DFT results

Formula & Space group & Case & Theory & Remark & Result & measured \\
\hline
orthorhombic zirconium ruthenium phosphide & - & (001) slab, 14.6 Å thick film & DFT (PBEsol) & - & density of states within about 0.2 eV of the Fermi level 0.756 states/eV per atom & - \\
Co$_{2}$Al$_{5}$ & No. 12 & - & optB88-vdW & - & density of states within about 0.2 eV of the Fermi level 0.377 states/eV per atom & - \\
TaNbW$_{2}$C$_{4}$ & No. 156 & - & DFT (PBEsol) & - & density of states within about 0.4 eV of the Fermi level 0.347 states/eV per atom & - \\
thortveitite (Sc2Si2O7) & C2/m & (110) surface, 5.1 Å film & DFT (PBEsol) & - & surface energy 1.04 J/m2 & - \\
alpha-argentic fluoride & No. 61 & - & DFT-LDA & - & density of states within about 0.4 eV of the Fermi level 0.541 states/eV per atom & - \\
Pb$_{2}$Sn$_{2}$TeSe$_{3}$ & No. 139 & - & DFT (PBEsol) & - & density 7.323 g/cm³; mean distance to the nearest neighbour 3.020 Å; lattice constant a 6.141 Å; lattice constant c 12.22 Å; mean distance from Te to its 6 nearest neighbours 3.099 Å; mean distance from Se to its 6 nearest neighbours 3.055 Å & - \\
ordered Hf$_{0.8}$Zr$_{0.2}$S$_{2}$ & - & As-for-S substitution (site 3 of 3) in a sheet, As doping level: 10% & HSE06 hybrid DFT & doubtful & net spin moment of the cell 0.111 μB; largest spin moment on one atom 0.035 μB & - \\
Hf$_{3}$SSe$_{5}$ & No. 8 & - & r²SCAN+D3(BJ) & - & volume 24.8 Å³/atom & - \\
TiAl2 & Cmcm & neutral Al vacancy (next to 6 Al and 6 Ti), 36-atom cell & r2SCAN meta-GGA & - & density of states within about 0.4 eV of the Fermi level 0.649 states/eV per atom & - \\
Al$_{2}$B$_{3}$P$_{5}$ & No. 8 & - & DFT (PBEsol) & - & lattice constant a 11.63 Å; lattice constant b 3.414 Å; lattice constant c 8.501 Å & - \\
ordered Si$_{0.25}$Ge$_{0.75}$ & No. 156 & - & DFT (PBE) & - & energy of mixing from Si and Ge in the P63/mmc structure 20.02 meV/atom & - \\
tungsten mononitride & No. 194 & neutral W-site vacancy (site 2 of 2), supercell of 32 atoms & DFT (PBEsol) & - & mean outward shift of the defect site's first shell of neighbours -0.006 Å; largest shift of a host atom 0.102 Å & - \\
CoNi$_{3}$Si$_{8}$ & No. 65 & Ge-for-Si substitution (next to 2 Co, 2 Ni and 6 Si), Ge doping level: 12.5% & DFT (PBE) & - & density of states within about 0.4 eV of the Fermi level 0.217 states/eV per atom & - \\
Sc2SeTe2 & R-3m & sheet, 3 layers & PBE+D3(BJ) & - & density of states within about 0.2 eV of the Fermi level 0.108 states/eV per atom & - \\
lithium cobalt(II) phosphate & No. 82 & (100) slab, 11.9 Å thick film & DFT (PBEsol) & - & largest spin moment on one atom 2.545 μB & - \\
CoRh & No. 123 & (110) slab, 7.5 Å thick film & DFT (PBE) & - & magnetic moment 1.01 μB/atom & - \\
Hf$_{2}$PtNiGe$_{2}$ & No. 160 & - & DFT (PBEsol) & - & elastic constant C13 100.7 GPa; elastic constant C33 273.6 GPa; elastic constant C44 71.53 GPa; Poisson's ratio (Hill average) 0.297; longitudinal speed of sound in a polycrystal 4.644 km/s; transverse speed of sound in a polycrystal 2.495 km/s & - \\
TaW$_{2}$MoS$_{8}$ & No. 1 & - & GFN1-xTB (tight binding) & - & density of states within about 0.4 eV of the Fermi level 0.356 states/eV per atom; shear modulus (Hill average) 34.30 GPa; Young's modulus (Hill average) 86.23 GPa; highest zone-centre vibration of the computed cell 417.3 cm⁻¹; Poisson's ratio (Hill average) 0.257 & - \\
B1 common salt & - & (001) slab, 11.2 Å thick film & SCAN & doubtful: it includes the strain energy of another functional's geometry & surface energy 0.21 J/m2 & surface energy 0.3 J/m² ((001) face, extrapolated to 0 K, cleavage or contact angle) \\
RuIr & No. 166 & - & r2SCAN meta-GGA & - & lattice constant a 2.700 Å; lattice constant c 13.24 Å; density 17.48 g/cm³; mean distance to the nearest neighbour 2.700 Å; shortest distance between two atoms 2.700 Å & - \\
CuPt-type In$_{0.5}$Ga$_{0.5}$As & - & (11$\bar{2}$0) slab, 8.3 Å thick film & PBE+D3(BJ) & doubtful: it includes the strain energy of another functional's geometry & surface energy 0.67 J/m2 & - \\
wurtzite MgO & P63mc & (11-20) surface, 8.3 Å film & vdW-DF-C09 & - & ionization potential 5.39 eV & MgO (Fm-3m): ionisation energy 6.7 eV (MIES) \\
ordered Mg$_{0.5}$Cd$_{0.5}$Te & No. 122 & (110) slab, 6.9 Å thick film & DFT (PBEsol) & - & electron affinity 3.60 eV & - \\
BiSbS3 & Cm & - & PBE+D3(BJ) & - & volume 24.6 Å³/atom & - \\
TaW2ReSe8 & #25 & vanadium substituting for W (site 1 of 2), site fraction 1/4 & PBE+D3(BJ) & - & lattice constant a 3.335 Å; lattice constant b 12.42 Å; lattice constant c 5.726 Å; mean distance from the doped site to its 6 nearest neighbours 2.501 Å; change in volume per atom -0.212 % & - \\
β-molybdenum diboride & - & - & r2SCAN meta-GGA & - & theoretical band gap 0.00 eV & MoB2 (phase not stated): band gap 0 eV (a metal, no gap) \\
AgInBi & No. 44 & (010) slab, 10.6 Å thick film & AM05 & doubtful: it includes the strain energy of another functional's geometry & surface energy 0.56 J/m2 & - \\
Ni$_{2}$GaAl$_{2}$ & No. 156 & - & DFT (PBE) & - & density of states within about 0.2 eV of the Fermi level 0.265 states/eV per atom & - \\
TiNb2TaC4 & P2/m & - & r²SCAN+rVV10 & - & density of states within about 0.4 eV of the Fermi level 0.321 states/eV per atom & - \\
indium monoantimonide & No. 123 & - & DFT (PBE) & - & theoretical band gap 0.00 eV & InSb (zincblende, F-43m): band gap 0.17 eV (300 K) \\
MgPb$_{4}$SnSe$_{6}$ & No. 10 & - & PET-OMAD-S (machine-learned potential) & - & bulk modulus 51 GPa & - \\
InSb$_{3}$Te$_{6}$ & No. 8 & neutral Sb-site vacancy (site 3 of 3), 30-site supercell, all Δμ = 0 relative to the elemental phases & SevenNet-0 (machine-learned potential) & doubtful: it includes the strain energy of another functional's geometry & formation energy 0.90 eV & - \\